{"formula": "uncovered (110) face of molybdenum", "case": "band of the umbrella of CH3 bonded to N (2 modes per cell) at the reacting site before the step NMe2* → NMe* + CH3* (earlier: NMe2 is adsorbed alone), 1.1 nm² cell", "xc": "r²SCAN+rVV10", "remark": "not checked against measurements", "integrated IR absorption intensity per cell, polarised along the surface normal [km/mol]": 1.1}
{"formula": "β-Si3N4(10-10) with 4.5 NH2 and 4.5 NH per nm²", "case": "band of the antisymmetric N-H stretch of weakly hydrogen-bonded NH2 bonded to Si (one mode per cell) at the reacting site after the step N-H* + HfCl4 → N-HfCl3* + HCl, 1.3 nm² cell", "xc": "DFT-PBEsol", "remark": "not checked against measurements; the product may have lower forms; rough, from few k-points", "in-plane infrared intensity I_x + I_y per cell [km/mol]": 210}